Calculated properties

Task: estimate the rev-vdW-DF2 result for the SiHOC(CF₃)(CHC(CF₃)(O)) surface species on Rh(100) (remark: some starts fell apart, so it may be short-lived).
Answer: shortest bond from adsorbate O to surface Rh 2.11 Å, shortest bond from adsorbate C to surface Rh 2.10 Å, shortest bond from adsorbate Si to surface Rh 2.41 Å, longest O-C bond length within the adsorbate 1.41 Å, longest C-C bond length within the adsorbate 1.54 Å and O-Si bond length within the adsorbate 1.70 Å